Calculated properties

Tl2PdCl3Br (space group Amm2), lead replacing thallium, 1 in 8 / DFT-PBEsol / ΔE_sub 0.11 eV
Sn2Ge3STe4 (space group Cm) / hybrid DFT (HSE06) / onset of the high-absorption region (α ≥ 10/μm) 1.336 eV / R(589 nm) 57.02 % / n at 589 nm 5.107 / optical constant k at λ = 589 nm 3.200 / n at 193 nm 1.214 / optical constant k at λ = 193 nm 1.900
LaYTe2O2 (space group Aea2) / DFT (r2SCAN) / crystallographic density Dx 6.403 g cm⁻³ / mean NN distance 2.492 angstrom / length of lattice vector a 6.228 angstrom / cell length b 6.248 angstrom / unit cell dimension c 13.73 angstrom / average distance from La to its 4 nearest neighbors 2.441 angstrom
In2Ga6P7As (space group Cm), neutral antisite phosphorus on the gallium sublattice (site 4 of 4), 32-atom cell, from the pure elements / DFT (LDA) (remark: doubtful: it includes the strain energy of another functional's geometry) / E_form 2.36 eV
SrLaAuSTe2 (space group Cmcm), sodium replacing strontium, 1 in 6 / DFT (r2SCAN) (remark: doubtful: the cells may differ in a second way, such as a distortion that only some of them made, so their differences needn't come from the stated change) / length of lattice vector a 4.501 angstrom / cell length b 14.66 angstrom / unit cell dimension c 10.89 angstrom / average distance from the dopant site to its 9 nearest neighbors 3.458 angstrom / per-atom volume change ΔV/V0 1.677 %
BiSbS3 (space group C2/m), sheet, 1 layer / vdW-DF2 / ionization potential 6.74 eV
Sn3Ge2C3 (space group R3m) / DFT-PBEsol / alloy formation enthalpy from the P-43m parent compounds Sn3Ge5 and Sn3C5 63.01 meV per atom
InGa3Se4Te4 (space group P1) / HSEsol / direction-averaged hole mass mh (harmonic mean) 0.394 m0
Cd2MgHg3Zn2S8 (space group C2) / DFT-PBEsol / formation energy -0.59 eV per atom
Mg3ZnIn (space group C2/m), (001) surface, 9.3 Å film / PET-OMat-S (machine-learned potential) / E_surf 0.47 J/m2
Ta3Te4 (space group P63/m) / OFR2 (remark: doubtful: it includes the strain energy of another functional's geometry) / formation energy -0.33 eV per atom
(010)-oriented Ba3In2Ge2 surface (space group Immm), 10.1 Å film / r2SCAN+SOC / theoretical band-gap energy 0.00 eV
Mg2LaAg (space group F-43m), zinc replacing magnesium (next to 4 Ag and 4 Mg), 1 in 16 / DFT-PBEsol / density of states N(E) averaged over approximately EF ± 0.4 eV 0.561 states/eV per atom
WPt4 (space group I4/m), (110) surface, 13.2 Å film / DFT (r2SCAN) / E_surf 2.36 J/m2
V2Al3 (space group P4/m) / OFR2 (remark: doubtful: it includes the strain energy of another functional's geometry) / formation energy -0.24 eV per atom
Ba6In2O (space group P21/c) / vdW-DF3-opt2 / density of states N(E) averaged over approximately EF ± 0.4 eV 0.977 states/eV per atom